{"formula": "Na₂Ca₄Ni₃ScO₁₂", "sg": "C2", "xc": "r²SCAN", "D_calc [g/cm³]": 4.15, "ΔE vs. competing phases [meV/atom]": 46, "E_coh per atom [eV/atom]": 5.09}
{"formula": "PtAlNbO6", "sg": "P21", "xc": "r²SCAN", "D_calc [g/cm³]": 7.21, "ΔE vs. competing phases [meV/atom]": 41, "E_coh per atom [eV/atom]": 5.87}
{"formula": "NiIn4C2", "sg": "P-3", "case": "no spin", "xc": "r²SCAN", "D_calc [g/cm³]": 6.58, "E_coh per atom [eV/atom]": 4.25, "DOS at EF [per eV per atom]": 0.272}
{"formula": "NbO2", "sg": "I41/a", "xc": "r²SCAN", "D_calc [g/cm³]": 5.90, "ΔE vs. competing phases [meV/atom]": -23, "E_coh per atom [eV/atom]": 6.83, "observed": "NbO2 (tetragonal, I41/a): density = 5.9 g/cm³ (theoretical density), cohesive energy = 6.9272 eV per atom (0 K)"}
{"formula": "cesium germanium iodide (CsGeI₃)", "sg": "P2₁2₁2₁", "xc": "r²SCAN", "D_calc [g/cm³]": 4.41, "ΔE vs. competing phases [meV/atom]": 13, "E_coh per atom [eV/atom]": 2.59}
{"formula": "Cu₃Be₂O₅", "sg": "P4̄m2", "xc": "r2SCAN+U", "D_calc [g/cm³]": 5.26, "ΔE vs. competing phases [meV/atom]": 29}
{"formula": "Ti₂Ni₉Si", "sg": "R3̄m", "xc": "r²SCAN", "D_calc [g/cm³]": 8.16, "ΔE vs. competing phases [meV/atom]": 51, "E_coh per atom [eV/atom]": 5.06, "DOS at EF [per eV per atom]": 0.29}
{"formula": "CrV7Si3BO16", "sg": "R3m", "xc": "r²SCAN", "D_calc [g/cm³]": 4.78, "ΔE vs. competing phases [meV/atom]": 69, "E_coh per atom [eV/atom]": 6.17}
{"formula": "WAl₂As₄", "sg": "Cm", "xc": "r2SCAN+rVV10", "D_calc [g/cm³]": 6.31, "ΔE vs. competing phases [meV/atom]": 103, "E_coh per atom [eV/atom]": 4.30, "DOS at EF [per eV per atom]": 0.16}
{"formula": "Ti₂SnO₄", "sg": "Cmmm", "xc": "r2SCAN+U+rVV10", "D_calc [g/cm³]": 5.08, "ΔE vs. competing phases [meV/atom]": 47, "DOS at EF [per eV per atom]": 0.10}
{"formula": "BaSr₇Ti₄Tc₄O₂₄", "sg": "P4/mmm", "xc": "r²SCAN", "D_calc [g/cm³]": 5.81, "ΔE vs. competing phases [meV/atom]": 8, "E_coh per atom [eV/atom]": 6.10}
{"formula": "La₈Fe₄Ti₄As₃N₁₂S", "sg": "P4mm", "xc": "r²SCAN", "D_calc [g/cm³]": 6.36, "ΔE vs. competing phases [meV/atom]": 20, "E_coh per atom [eV/atom]": 5.82, "DOS at EF [per eV per atom]": 0.16}
{"formula": "ZrSi2N4", "sg": "P21", "xc": "r²SCAN", "D_calc [g/cm³]": 4.37, "E_coh per atom [eV/atom]": 6.22}
{"formula": "MgInZrN3", "sg": "P63mc", "xc": "r²SCAN", "D_calc [g/cm³]": 5.92, "ΔE vs. competing phases [meV/atom]": 104, "E_coh per atom [eV/atom]": 5.03}
{"formula": "SnGeSi₂", "sg": "P3̄", "xc": "r²SCAN", "D_calc [g/cm³]": 4.24, "ΔE vs. competing phases [meV/atom]": 68, "E_coh per atom [eV/atom]": 4.05, "DOS at EF [per eV per atom]": 0.13}
{"formula": "NbMo6S8", "sg": "R-3", "xc": "r²SCAN", "D_calc [g/cm³]": 5.92, "ΔE vs. competing phases [meV/atom]": 85, "E_coh per atom [eV/atom]": 5.03, "DOS at EF [per eV per atom]": 0.29}